First-principles data

formula  symmetry  theory  modulus of rigidity [GPa]  E-modulus [GPa]  measured
Al₂Cu₃  R3̄m, #166  r2SCAN  50  134  Al2Cu3 (δ): Young's modulus = 174.4 GPa (nanoindentation)